Formula	Case	Theory	Remark	Total ionisation cross section σ_ion for 70 eV electrons [Å²]	Total ionisation cross section σ_ion for 100 eV electrons [Å²]	Total ionisation cross section σ_ion for 200 eV electrons [Å²]	Total ionisation cross section σ_ion for 500 eV electrons [Å²]	Total ionisation cross section σ_ion for 1000 eV electrons [Å²]
gaseous NBr3	name: nitrogen tribromide	binary-encounter-Bethe (BEB) theory on G0W0 levels//ωB97X-D3(BJ)	not checked against measurements	14.5	13.7	10.3	5.84	3.48
gaseous BH(NH2)	name: amidohydridoboron	binary-encounter-Bethe (BEB) theory on G0W0 levels//ωB97X-D3(BJ)	not checked against measurements	5.26	5.06	3.96	2.30	1.39
gaseous IrH(CO)3	name: tricarbonylhydridoiridium	binary-encounter-Bethe (BEB) theory on G0W0 levels//ωB97X-D3(BJ)	not checked against measurements	15.9	15.8	13.2	8.05	4.96